Calculated properties

1. reaction AlH(CH3)2* → AlH(CH3)* + CH3* on Al/Ni-terminated NiAl(110) precovered with 8.5 CO per nm², 0.94 nm² cell: harmonic transition-state theory on rev-vdW-DF2 (remark: this method missed its lab check on clean surfaces' barriers) log10 of the rate constant of the forward reaction in s⁻¹ at 200 °C 6.7, log10 of the rate constant of the forward reaction in s⁻¹ at 300 °C 7.7, log10 of the rate constant of the forward reaction in s⁻¹ at 400 °C 8.4
2. surface reaction between MoO2F2* and BH2* giving MoO2F* and BH2F* on molybdenum (110): harmonic transition-state theory on optB88-vdW//rev-vdW-DF2 (remark: the same calculation in rev-vdW-DF2 missed its lab check on barriers; the saddle is only one stage's, and another may be higher; DFT didn't follow the whole path) log10 of the forward reaction rate per site in s⁻¹ at unit coverages and 200 °C 4.3, log10 of the forward reaction rate per site in s⁻¹ at unit coverages and 300 °C 5.7, log10 of the forward reaction rate per site in s⁻¹ at unit coverages and 400 °C 6.7, log10(k_rev/s⁻¹) at 300 °C, per site at unit coverages 6.0
3. splitting of chemisorbed CH3NH2 into adsorbed CH2NH2 and a hydrogen adatom on Si-terminated NiSi2(111): harmonic transition-state theory on r2SCAN+rVV10//rev-vdW-DF2 (remark: the same calculation in rev-vdW-DF2 missed its lab check on barriers) log10 of the rate constant of the forward reaction in s⁻¹ at 200 °C -8.6, log10 of the rate constant of the forward reaction in s⁻¹ at 300 °C -4.7, log10 of the rate constant of the forward reaction in s⁻¹ at 400 °C -2.0, log10(k_rev/s⁻¹) at 300 °C, per site at unit coverages -3.4, log₁₀ of the surface reaction probability per collision from the gas phase at 300 °C -10.9
4. reaction N(CH3)2* + NH3* → HN(CH3)2* + NH2* on Mo/N-terminated β-Mo2N(001): harmonic transition-state theory on optB88-vdW//rev-vdW-DF2 (remark: the same calculation in rev-vdW-DF2 missed its lab check on barriers; the program warned about an electronic state) log10 of the forward reaction rate per site in s⁻¹ at unit coverages and 200 °C 11.5, log10 of the forward reaction rate per site in s⁻¹ at unit coverages and 300 °C 11.6, log10 of the forward reaction rate per site in s⁻¹ at unit coverages and 400 °C 11.6
5. bond cleavage in N2H4* yielding NH2NH* and H* on the (0001) facet of Ru after preadsorption of 1.9 C5H4Et per nm², 1.59 nm² cell: harmonic transition-state theory on r2SCAN+rVV10//rev-vdW-DF2 (remark: the same calculation in rev-vdW-DF2 missed its lab check on clean surfaces' barriers) log10 of the rate constant of the forward reaction in s⁻¹ at 200 °C 6.7, log10 of the rate constant of the forward reaction in s⁻¹ at 300 °C 7.8, log10 of the rate constant of the forward reaction in s⁻¹ at 400 °C 8.7, log10(k_rev/s⁻¹) at 300 °C, per site at unit coverages -1.7
6. elementary step cyclo[C(C)CHCHCHCH]* → cyclo[C(C)CCHCHCH]* + H* on the Rh(111) surface: harmonic transition-state theory on r2SCAN+rVV10//rev-vdW-DF2 (remark: the same calculation in rev-vdW-DF2 missed its lab check on barriers; the slab's lower magnetic state isn't used) log10 of the rate constant of the forward reaction in s⁻¹ at 200 °C 2.4, log10 of the rate constant of the forward reaction in s⁻¹ at 300 °C 4.4, log10 of the rate constant of the forward reaction in s⁻¹ at 400 °C 5.8, log10(k_rev/s⁻¹) at 300 °C, per site at unit coverages 8.2
7. reaction Cu(acac)* → Cu(CH3C(O)CHC(CH2)O)* + H* on Cu(111), acac: acetylacetonate: harmonic transition-state theory on rev-vdW-DF2 (remark: this method missed its lab check on barriers) log10 of the rate constant of the forward reaction in s⁻¹ at 200 °C 0.2, log10 of the rate constant of the forward reaction in s⁻¹ at 300 °C 2.3, log10 of the rate constant of the forward reaction in s⁻¹ at 400 °C 3.8, log10(k_rev/s⁻¹) at 300 °C, per site at unit coverages 7.6
8. surface reaction CHC* → C2* + H* on the Al-terminated γ-TiAl(110) surface: harmonic transition-state theory on optB88-vdW//rev-vdW-DF2 (remark: the same calculation in rev-vdW-DF2 missed its lab check on barriers) log10 of the rate constant of the forward reaction in s⁻¹ at 200 °C 1.3, log10 of the rate constant of the forward reaction in s⁻¹ at 300 °C 3.5, log10 of the rate constant of the forward reaction in s⁻¹ at 400 °C 5.0, log10(k_rev/s⁻¹) at 300 °C, per site at unit coverages 3.5
9. dissociation of SiHOC(CH3)(CHC(CH3)(O))* into acac* and SiH* on Si-terminated IrSi(011) (b < a < c setting), acac: acetylacetonate: harmonic transition-state theory on optB88-vdW//rev-vdW-DF2 (remark: the same calculation in rev-vdW-DF2 missed its lab check on barriers; a much lower path may exist) log10 of the rate constant of the forward reaction in s⁻¹ at 200 °C 1.3, log10 of the rate constant of the forward reaction in s⁻¹ at 300 °C 3.6, log10 of the rate constant of the forward reaction in s⁻¹ at 400 °C 5.3, log10(k_rev/s⁻¹) at 300 °C, per site at unit coverages 12.1
10. splitting of chemisorbed Mo(OH)Cl4 into adsorbed MoOCl4 and a hydrogen adatom on Si-terminated Mo3Si(110): harmonic transition-state theory on RPBE//rev-vdW-DF2 log10 of the rate constant of the forward reaction in s⁻¹ at 200 °C 1.7, log10 of the rate constant of the forward reaction in s⁻¹ at 300 °C 3.7, log10 of the rate constant of the forward reaction in s⁻¹ at 400 °C 5.0, log10(k_rev/s⁻¹) at 300 °C, per site at unit coverages 5.5
11. AlH(CH3)2F + TaF4 → Ta(CH3)F4 + AlH(CH3)F reaction with all species adsorbed on Al-terminated Al3Ta(110): harmonic transition-state theory on rev-vdW-DF2 (remark: this method missed its lab check on barriers) log10 of the forward reaction rate per site in s⁻¹ at unit coverages and 200 °C -3.9, log10 of the forward reaction rate per site in s⁻¹ at unit coverages and 300 °C -1.5, log10 of the forward reaction rate per site in s⁻¹ at unit coverages and 400 °C 0.3, log10(k_rev/s⁻¹) at 300 °C, per site at unit coverages 0.1
12. splitting of SiHOC(CH3)(CHC(CH3)(O))* on Ir(111) into co-product adsorbates acetylacetonate (acac*) and SiH*, acac: acetylacetonate: harmonic transition-state theory on RPBE//rev-vdW-DF2 log10 of the rate constant of the forward reaction in s⁻¹ at 200 °C 6.3, log10 of the rate constant of the forward reaction in s⁻¹ at 300 °C 7.4, log10 of the rate constant of the forward reaction in s⁻¹ at 400 °C 8.2, log10(k_rev/s⁻¹) at 300 °C, per site at unit coverages 8.6